Simulation summary

DFT-r2SCAN run on polar orthorhombic (Pca21) ZrO2 with Sc on 18.8% of the cation sites and compensating vacancies on 4.69% of the O sites, stress-free, one quasi-random Zr26Sc6O61 cell, uniform polarization reversal with oxygen crossing the cation planes, through Pbcm (remark: not checked against measurements; a more distorted form of the stress-free polar phase is lower) finished: ΔEsw (switching barrier) = 143.7 meV per formula unit, energy offset of the reversed-polarization state from the starting state, without dopant migration = 7.6 meV per formula unit, ½ΔP on switching, c-axis component = 68.5 μC/cm²
DFT-PBEsol run on ZrO₂ (polar orthorhombic, No. 29) doped with Y and Nb on 6.25% and 6.25% of the cation sites respectively, (001) epitaxial film, biaxial strain of 0%, alloy modelled by one Zr₂₈Y₂Nb₂O₆₄ SQS, spatially uniform switching via a tetragonal structure (remark: not checked against measurements) finished: ΔEsw (switching barrier) = 32.7 meV per formula unit, energy offset of the reversed-polarization state from the starting state, without dopant migration = -3.1 meV per formula unit, ½ΔP on switching, c-axis component = 53.7 μC/cm²
DFT-PBEsol run on gadolinium-doped ZrO₂ in the polar Pca2_1 phase, Gd on 6.25% of cation sites with compensating V_O on 1.56% of O sites, (111)-oriented film at +1% epitaxial strain, biaxial, one Zr₃₀Gd₂O₆₃ special quasirandom structure, uniform switching in which polar layers become spacers and vice versa (remark: not checked against measurements) finished: ΔEsw (switching barrier) = 15.9 meV per formula unit, energy offset of the reversed-polarization state from the starting state, without dopant migration = 1.6 meV per formula unit, ½ΔP on switching, c-axis component = 45.6 μC/cm²
DFT-r2SCAN run on HfO₂ in the polar orthorhombic Pca2_1 phase, (111) thin film, -3% epitaxial strain, lowest unconstrained path found for ferroelectric switching of 32 f.u. (remark: not checked against measurements; the path passes a structure below both polar states) finished: ΔEsw (switching barrier) = 22.5 meV per formula unit
HSE06 on r2SCAN+rVV10 geometries run on polar orthorhombic (Pca21) HfO2 with Al on 6.25% of the cation sites and compensating vacancies on 1.56% of the O sites, (001) film at -3% biaxial strain, one quasi-random Hf30Al2O63 cell, uniform polarization reversal through the tetragonal structure (remark: not checked against measurements) finished: ΔEsw (switching barrier) = 82.9 meV per formula unit
DFT-PBEsol run on strontium-doped HfO₂ in the polar Pca2_1 phase, Sr on 3.12% of cation sites with compensating V_O on 1.56% of O sites, (001) film, +1% biaxial strain, Hf₃₁SrO₆₃ SQS cell, homogeneous polarization switching via Pbcm with O crossing the cation planes (remark: not checked against measurements) finished: ΔEsw (switching barrier) = 165.6 meV per formula unit, energy offset of the reversed-polarization state from the starting state, without dopant migration = -0.1 meV per formula unit, ½ΔP on switching, c-axis component = 66.7 μC/cm²
DFT-r2SCAN run on calcium-doped ZrO₂ in the polar Pca2_1 phase, Ca on 3.12% of cation sites with compensating V_O on 1.56% of O sites, (001) film, -3% biaxial strain, Zr₃₁CaO₆₃ SQS cell, homogeneous polarization switching via Pbcm with O crossing the cation planes (remark: not checked against measurements) finished: ΔEsw (switching barrier) = 110.0 meV per formula unit, energy offset of the reversed-polarization state from the starting state, without dopant migration = -0.1 meV per formula unit, ½ΔP on switching, c-axis component = 63.7 μC/cm²
HSE06 on r2SCAN+rVV10 geometries run on wurtzite GaN with B on 8.33% of the cation sites, (0001) film at -3% biaxial strain, one quasi-random Ga44B4N48 cell, uniform polarization reversal through the layered hexagonal structure (remark: not checked against measurements) finished: ΔEsw (switching barrier) = 530.4 meV per formula unit
r2SCAN+rVV10 run on layer-ordered lanthanum-substituted ZrO₂ in the polar oIII phase (Pca2_1, 12.5 cat.% dopant filling consecutive cation planes in turn normal to a, compensated by V_O on 3.12% of the O sublattice), mechanically free Zr₂₈La₄O₆₂ cell, single-domain switching by way of Pbcm, oxygen traversing the cation layers (remark: not checked against measurements; a more distorted form of the stress-free polar phase is lower; includes an atom's hop to another site) finished: ΔEsw (switching barrier) = 170.3 meV per formula unit, energy offset of the reversed-polarization state from the starting state, without dopant migration = 38.9 meV per formula unit, ½ΔP on switching, c-axis component = 68.9 μC/cm²
DFT (LDA) run on polar orthorhombic (Pca21) HfO2 with uncompensated vacancies on 1.56% of the O sites, (111) film at +2% biaxial strain, Hf32O63 cell, uniform polarization reversal with oxygen crossing the cation planes, through Pbcm (remark: not checked against measurements) finished: ΔEsw (switching barrier) = 176.7 meV per formula unit, energy offset of the reversed-polarization state from the starting state, without dopant migration = 0.2 meV per formula unit, ½ΔP on switching, c-axis component = 69.5 μC/cm²
HSE06 on r2SCAN+rVV10 geometries run on wurtzite GaN with Gd on 50% of the cation sites, stress-free, one quasi-random Ga24Gd24N48 cell, uniform polarization reversal through the layered hexagonal structure (remark: not checked against measurements) finished: ΔEsw (switching barrier) = 176.7 meV per formula unit
DFT-r2SCAN run on beryllium-doped Hf₀.₅Zr₀.₅O₂ in the polar Pca2_1 phase, Be on 3.12% of cation sites with compensating V_O on 1.56% of O sites, zero stress, single Zr₁₆Hf₁₅BeO₆₃ SQS, homogeneous polarization switching via the tetragonal phase (remark: not checked against measurements) finished: ΔEsw (switching barrier) = 40.7 meV per formula unit, energy offset of the reversed-polarization state from the starting state, without dopant migration = 18.1 meV per formula unit, ½ΔP on switching, c-axis component = 45.2 μC/cm²
r2SCAN+rVV10 run on Gd-doped wurtzite Ga₀.₇₅Sc₀.₂₅N with Gd on 8.33% of cation sites, zero stress, single Ga₃₂Sc₁₂Gd₄N₄₈ SQS, homogeneous polarization switching via the nonpolar h-BN-like phase (remark: not checked against measurements) finished: ΔEsw (switching barrier) = 230.1 meV per formula unit, energy offset of the reversed-polarization state from the starting state, without dopant migration = 9.5 meV per formula unit
HSE06 on r2SCAN+rVV10 geometries run on wurtzite AlN with 25% Zn and 12.5% V on the cation sublattice, zero stress, single Al₃₀Zn₁₂V₆N₄₈ SQS, homogeneous polarization switching via the nonpolar h-BN-like phase (remark: not checked against measurements) finished: ΔEsw (switching barrier) = 190.6 meV per formula unit
DFT-r2SCAN run on polar orthorhombic (Pca21) HfO2 with Sc on 6.25% of the cation sites, compensating vacancies on 1.56% of the O sites and uncompensated vacancies on 1.56% of the O sites, stress-free, one quasi-random Hf30Sc2O62 cell, lowest unconstrained path found for polarization reversal in 32 formula units (remark: not checked against measurements; a path that begins at a vacancy wasn't tried) finished: ΔEsw (switching barrier) = 56.8 meV per formula unit
DFT-PBEsol run on calcium-doped Hf₀.₅Zr₀.₅O₂ in the polar Pca2_1 phase, Ca on 3.12% of cation sites with compensating V_O on 1.56% of O sites, (111) epitaxial film, biaxial strain of +2%, alloy modelled by one Zr₁₆Hf₁₅CaO₆₃ SQS, spatially uniform switching via a tetragonal structure (remark: not checked against measurements; the tetragonal structure is no minimum here, so the path may pass by others) finished: ΔEsw (switching barrier) = 30.2 meV per formula unit, energy offset of the reversed-polarization state from the starting state, without dopant migration = 7.8 meV per formula unit, ½ΔP on switching, c-axis component = 44.2 μC/cm²
DFT (LDA) run on wurtzite-type GaN, stress-free, uniform polarization reversal through the layered hexagonal structure (remark: not checked against measurements) finished: ΔEsw (switching barrier) = 487.0 meV per formula unit
HSE06 on r2SCAN+rVV10 geometries run on samarium-doped ZrO₂ in the polar Pca2_1 phase, Sm on 6.25% of cation sites with compensating V_O on 1.56% of O sites, unstressed, one Zr₃₀Sm₂O₆₃ SQS, uniform polarization inversion, SA-type oxygen displacement across the cation planes, Pbcm structure on the path (remark: not checked against measurements) finished: ΔEsw (switching barrier) = 157.4 meV per formula unit
HSE06 on r2SCAN+rVV10 geometries run on Ta/N co-substituted polar orthorhombic HfO₂, Ta at 12.5% of the cation sublattice and N at 6.25% of the anion sublattice, unstressed, a single quasi-random Hf₂₈Ta₄O₆₀N₄ supercell, uniform P reversal in which polar and spacer layers trade places (remark: not checked against measurements; may be too low, as this method's own top may lie elsewhere) finished: ΔEsw (switching barrier) = 55.8 meV per formula unit
HSE06 on r2SCAN+rVV10 geometries run on Sc-doped wurtzite AlN with Sc on 25% of cation sites, (0001) film, +1% biaxial strain, Al₃₆Sc₁₂N₄₈ SQS cell, homogeneous polarization switching via the h-BN-like structure (remark: not checked against measurements) finished: ΔEsw (switching barrier) = 214.1 meV per formula unit
DFT (LDA) run on La–Ti co-doped polar o-phase ZrO₂ (Pca2_1) with La on 6.25% and Ti on 3.12% of cation sites, compensated by vacancies on 1.56% of O sites, unstressed, a single quasi-random Zr₂₉La₂TiO₆₃ supercell, uniform P reversal in which polar and spacer layers trade places (remark: not checked against measurements) finished: ΔEsw (switching barrier) = 19.6 meV per formula unit, energy offset of the reversed-polarization state from the starting state, without dopant migration = 1.8 meV per formula unit, ½ΔP on switching, c-axis component = 49.2 μC/cm²
DFT-PBEsol run on Sc-doped wurtzite AlN with Sc on 12.5% of cation sites, zero stress, single Al₄₂Sc₆N₄₈ SQS, homogeneous polarization switching via the nonpolar h-BN-like phase (remark: not checked against measurements) finished: ΔEsw (switching barrier) = 131.9 meV per formula unit, energy offset of the reversed-polarization state from the starting state, without dopant migration = 1.0 meV per formula unit
DFT-r2SCAN run on Hf₀.₅Zr₀.₅O₂ in the polar orthorhombic Pca2_1 phase, (111) film, equibiaxial strain +1%, one SQS realization (Hf₁₆Zr₁₆O₆₄), lowest unconstrained path found for polarization switching in 32 f.u. (remark: not checked against measurements) finished: ΔEsw (switching barrier) = 60.0 meV per formula unit
DFT-PBEsol run on Y/F co-substituted polar orthorhombic ZrO₂, Y at 6.25% of the cation sublattice and F at 3.12% of the anion sublattice, stress-free, single Zr₃₀Y₂O₆₂F₂ special quasirandom structure, lowest-barrier path found without constraints for polarization reversal in 32 formula units (remark: not checked against measurements; its saddle is one of uniform reversal) finished: ΔEsw (switching barrier) = 39.5 meV per formula unit
DFT-PBEsol run on ZrO₂ in the polar orthorhombic Pca2_1 phase, (111) film, ε_biax = +1%, homogeneous ferroelectric switching with a tetragonal intermediate structure (remark: not checked against measurements) finished: ΔEsw (switching barrier) = 38.2 meV per formula unit, ½ΔP on switching, c-axis component = 51.9 μC/cm²
DFT-r2SCAN run on wurtzite AlN with 25% Mg and 12.5% Ta on the cation sublattice, (0001) film, -1% biaxial strain, Al₃₀Mg₁₂Ta₆N₄₈ SQS cell, homogeneous polarization switching via the h-BN-like structure (remark: not checked against measurements) finished: ΔEsw (switching barrier) = 304.5 meV per formula unit, energy offset of the reversed-polarization state from the starting state, without dopant migration = -0.5 meV per formula unit, ½ΔP on switching, c-axis component = 127.7 μC/cm²
DFT (LDA) run on wurtzite AlN with Gd on 4.17% of the cation sites, stress-free, one quasi-random Al46Gd2N48 cell, lowest unconstrained path found for polarization reversal in 48 formula units (remark: not checked against measurements) finished: ΔEsw (switching barrier) = 85.1 meV per formula unit
r2SCAN+rVV10 run on Sr-doped wurtzite ZnO with Sr on 8.33% of cation sites, stress-free, single Zn₄₄Sr₄O₄₈ special quasirandom structure, lowest-barrier path found without constraints for polarization reversal in 48 formula units (remark: not checked against measurements) finished: ΔEsw (switching barrier) = 53.7 meV per formula unit
HSE06 on r2SCAN+rVV10 geometries run on Sc-doped wurtzite GaN with Sc on 41.7% of cation sites, stress-free, single Ga₂₈Sc₂₀N₄₈ special quasirandom structure, lowest-barrier path found without constraints for polarization reversal in 48 formula units (remark: not checked against measurements) finished: ΔEsw (switching barrier) = 71.9 meV per formula unit
r2SCAN+rVV10 run on gadolinium-doped Hf₀.₅Zr₀.₅O₂ in the polar Pca2_1 phase, Gd on 6.25% of cation sites with compensating V_O on 1.56% of O sites, (111) epitaxial film, biaxial strain of -1%, alloy modelled by one Hf₁₅Zr₁₅Gd₂O₆₃ SQS, spatially uniform switching via a tetragonal structure (remark: not checked against measurements; the tetragonal structure is distorted) finished: ΔEsw (switching barrier) = 53.5 meV per formula unit, energy offset of the reversed-polarization state from the starting state, without dopant migration = 25.0 meV per formula unit, ½ΔP on switching, c-axis component = 50.6 μC/cm², spontaneous polarisation normal to the film surface, Ps,⊥ = 29.8 μC/cm²
DFT (LDA) run on Hf₀.₅Zr₀.₅O₂ (polar orthorhombic, No. 29) doped with Ga and Ta on 3.12% and 3.12% of the cation sites respectively, unstressed, one Hf₁₅Zr₁₅GaTaO₆₄ SQS, uniform polarization inversion, SA-type oxygen displacement across the cation planes, Pbcm structure on the path (remark: not checked against measurements) finished: ΔEsw (switching barrier) = 143.3 meV per formula unit, energy offset of the reversed-polarization state from the starting state, without dopant migration = -0.5 meV per formula unit, ½ΔP on switching, c-axis component = 68.9 μC/cm²
r2SCAN+rVV10 run on polar orthorhombic (Pca21) Hf0.5Zr0.5O2 with Nb on 12.5% of the cation sites and N on 6.25% of the anion sites, stress-free, one quasi-random Hf14Zr14Nb4O60N4 cell, lowest unconstrained path found for polarization reversal in 32 formula units (remark: not checked against measurements) finished: ΔEsw (switching barrier) = 50.3 meV per formula unit